DFT results

RhTeS2 (space group No. 166)
functional: r2SCAN
mean Bader charge on rhodium atoms: 0.62 e
mean Bader charge on tellurium atoms: 0.35 e
mean Bader charge on sulfur atoms: -0.49 e

PtCu2Y2Ra3O10 (space group No. 12)
functional: r2SCAN
E_f: -2.34 eV/atom

SnMnCuSe4 (space group No. 74)
functional: r2SCAN
N(E_F): 0.28 per eV per atom

Cs3GeS3 (space group C2/m)
functional: r2SCAN+rVV10
5p-projected electron count per Cs site in the occupied bands: 6.0
normalized first moment of the occupied Cs 5p projected density of states about the VBM: -8.26 eV
4s-projected electron count per Ge site in the occupied bands: 1.2
normalized first moment of the occupied Ge 4s projected density of states about the VBM: -9.02 eV
4p-projected electron count per Ge site in the occupied bands: 2.3
3p-projected electron count per S site in the occupied bands: 5.0